First-principles data

compound & space group & case & method & result \\
\hline
RbCaBr3 & Pnma & - & diffusion Monte Carlo on cohesion (with LDA's fixed nodes, against r²SCAN) & DMC correction to the cohesive energy 0.11 eV atom⁻¹ \\
SnNa4S4 & P-42_1c, tetragonal & - & DFT-r2SCAN & bulk modulus 26 GPa \\
InBiO2 & R-3m, rhombohedral & no spin & r²SCAN+rVV10 & mass per unit volume 9.52 g/cm^3; energy of cohesion 3.92 eV atom⁻¹; electronic DOS g(EF) 0.171 per eV per atom \\
Ba2Se3 & C2/m, monoclinic & - & r²SCAN+rVV10 & cell volume per atom 33.6 A^3/atom \\
ZrMgO3(10-14) & R3c, rhombohedral & - & DFT-r2SCAN & surface formation energy 1.75 J/m^2 \\
VIn3O6 & Ia-3, cubic & - & r²SCAN+U & mass per unit volume 6.56 g/cm^3; energy above the lowest-energy combination of other phases 33 meV/atom \\
MnFe4Ga & P-1 & - & PBEsol+DMFT at 600 K with a fixed double counting & magnetic-ion PDOS normalized to the total DOS at the poorer DMFT gap edge (0 when the gap is absent or determined by a wide band) 0.00 %; average long-lived magnetic moment of the Fe atoms from DMFT 1.80 Bohr magnetons \\
ZnMg2P2 & Ibca, orthorhombic & - & DFT-HSE06 & calculated minimum direct band gap 1.91 eV \\
Al6Fe & Cmcm, orthorhombic & - & DFT-r2SCAN & formation enthalpy -0.13 eV atom⁻¹ \\
Fe5Si2B & I4/mcm, tetragonal & j: 0.95, double counting: fixed, bands: r2scan, kelvin: 600 & r²SCAN+DMFT at 600 K with J = 0.95 eV and a fixed double counting & magnetic-ion PDOS normalized to the total DOS at the poorer DMFT gap edge (0 when the gap is absent or determined by a wide band) 0.00 % \\
SrZn2 & P6/mmm & - & DFT-r2SCAN & net spin moment 0.00 μ_B/atom \\
Cs2RbAu3As2 & R-3m & - & AFQMC on cohesion (with the RPA's size correction) & cohesive energy from auxiliary-field quantum Monte Carlo 2.846 eV atom⁻¹; ratio of the correlation contribution to the total cohesive energy 58 % \\
Ti5N2 & C2/c, monoclinic & - & DFT-r2SCAN & mass per unit volume 4.83 g/cm^3; energy above the lowest-energy combination of other phases 30 meV/atom; energy of cohesion 5.93 eV atom⁻¹; electronic DOS g(EF) 0.52 per eV per atom \\
NbSe4 & P4/mcc, tetragonal & - & DFT-r2SCAN & shear modulus μ 40 GPa; E 97 GPa \\
β-FeMoO4 & C2/m & - & r²SCAN+U & maximum on-site magnetic moment 3.46 Bohr magnetons; magnetization 0.00 T; energy advantage of parallel spin alignment over the best alternative arrangement -1 meV per magnetic atom \\
Th2C2Sb & C2/m, monoclinic & - & the RPA on the volume (on r²SCAN's orbitals) & volume in the random-phase approximation 21.62 A^3/atom \\